In2HfSiO7(010) surface (space group Cm), slab thickness = 4.4 Å / SevenNet-l3i5+D3(BJ) (machine-learned potential) / surface energy: 1.30 J/m2
NbPtCuNi3 (space group R3m) / SevenNet-0 (machine-learned potential) / formation energy: -0.30 eV/atom
LaNi2SnP(100) surface (space group P4/nmm), slab thickness = 10.6 Å / DFT-r2SCAN / surface energy: 1.14 J/m2
Cs2CrF6(110) surface (space group Fm-3m), slab thickness = 6.3 Å / HLE16 / magnetic moment: 0.22 μB/atom
Mg2Zn3SSe4(11-20) surface (space group R3m), slab thickness = 8.0 Å / DFT-PBEsol / surface energy: 0.41 J/m2
M-type GdTaO4 (space group C2/c), Nb substituting for Gd, 1 in 4 / r2SCANh / computed widest gap near the Fermi level: 3.238 eV / computed gap between filled and empty levels: 1.212 eV / net spin moment of the cell: 23 μB / largest spin moment on one atom: 6.942 μB
SnGeTe3, substitutional aluminum impurity at the germanium site in a sheet, substituted fraction x = 1/6 / DFT-HSE06 / work function: 5.04 eV
Ca2AuO2Cl (space group R-3m) / AM05 / volume: 18.8 Å³/atom
Ta2W3(0001) surface (space group R-3m), slab thickness = 13.9 Å / r2SCAN+SOC / density of states within about 0.2 eV of the Fermi level: 0.738 states/eV per atom
Pb3SeTe2 (space group P4/nmm) / PET-OMAD-S (machine-learned potential) / formation energy: -0.41 eV/atom
Fe5Zn(010) surface (space group Cmmm), slab thickness = 11.8 Å / MS-PBEl / computed band gap: 0.00 eV
BaMg4Ge3 (space group P4/mmm), neutral barium self-interstitial, supercell of 32 atoms / BEEF-vdW / density of states within about 0.4 eV of the Fermi level: 0.208 states/eV per atom
ZrPtSi (space group Pnma), As substituting for Si, 1 in 8 / DFT-r2SCAN / lattice constant a: 6.638 Å / lattice constant b: 3.927 Å / lattice constant c: 7.588 Å / mean distance from the doped site to its 9 nearest neighbours: 2.722 Å / change in volume per atom: 0.767 %
Y3PdCu2(110) surface (space group P4/mmm), slab thickness = 9.7 Å / PET-OMat-S (machine-learned potential) / surface energy: 0.85 J/m2
zirconium vanadate (space group Pa-3), substitutional antimony impurity at the zirconium site, substituted fraction x = 1/4 / DFT-HSE06 / computed widest gap near the Fermi level: 3.590 eV / computed gap between filled and empty levels: 0.000 eV [measured: undoped ZrV2O7 (Pa-3): optical gap 2.05 eV (ceramic, 298 K, UV-vis absorption)]
MgSc3N (space group P1) / OFR2 / density of states within about 0.4 eV of the Fermi level: 0.930 states/eV per atom
ThCd2 (space group P6/mmm), (11-20) surface, 10.0 Å film / BEEF-vdW / computed band gap: 0.00 eV
Y3NiAl3Ge2 (space group P-62m) / PBEsol+DMFT / computed band gap: 0.00 eV
Hf3PdNiAuAl3 (space group P3), neutral gold-on-aluminum antisite defect, supercell of 27 atoms / rMS-RPBEl / density of states within about 0.4 eV of the Fermi level: 0.562 states/eV per atom
Ga4Al3AsSb6 (space group P1) / DFT-r2SCAN / lattice constant a: 4.311 Å / lattice constant b: 4.312 Å / lattice constant c: 24.70 Å
Na4OI2 (space group I4/mmm) / DFT-HSE06 / formation energy: -1.38 eV/atom
Cs4ZnCdSb2H2 (space group Pm) / DFT-PBEsol / volume: 35.6 Å³/atom
MgCu2SiS4 (space group Pmn21), Mo substituting for Mg, 1 in 4 / r2SCAN+D3(BJ)-ATM / net spin moment of the cell: 2 μB / largest spin moment on one atom: 1.141 μB
LiInSe2 (space group R-3m), (10-10) surface, 9.0 Å film / PBEsol+D3 / work function: 5.32 eV
Ti2MoGe2Si4(001) surface (space group C222), slab thickness = 19.6 Å / mBEEF (remark: doubtful: it includes the strain energy of another functional's geometry) / surface energy: 2.09 J/m2
CaZrTeO6 (space group P312), substitutional nitrogen impurity at the oxygen site, substituted fraction x = 1/18 / DFT-HSE06 / lattice constant a: 5.382 Å / lattice constant c: 4.985 Å / mean distance from the doped site to its 2 nearest neighbours: 2.117 Å / change in volume per atom: 0.777 %
Zr6PdIn (space group Pm-3), substitutional lead impurity at the indium site, substituted fraction x = 1/4 / r2SCAN+SOC / density of states within about 0.4 eV of the Fermi level: 0.988 states/eV per atom
La2Pd3InSn4 (space group P-4m2), neutral missing tin atom (site 2 of 3), 30-atom host supercell, chemical potentials taken from the elemental phases / r2SCAN+SOC (remark: doubtful: it includes the strain energy of another functional's geometry) / formation energy: 1.78 eV
MgIrRhAl(110) surface (space group F-43m), slab thickness = 10.7 Å / optB88-vdW / work function: 4.74 eV
MnIr4(110) surface (space group I4/m), slab thickness = 4.2 Å / DFT-HSE06 (remark: not the ground state) / magnetic moment: 0.67 μB/atom
GeSiCSn (space group I212121), neutral Ge-on-Sn antisite, 32-atom cell / DFT-HSE06 (remark: doubtful: the result may have an error that comes from the set-up or the analysis) / mean outward shift of the defect site's first shell of neighbours: -0.147 Å
EuBi2O4Br (space group P4/mmm), neutral europium-on-bismuth antisite defect, 32-atom host supercell, chemical potentials taken from the elemental phases / DFT-HSE06 (remark: doubtful: it includes the strain energy of another functional's geometry) / formation energy: -4.06 eV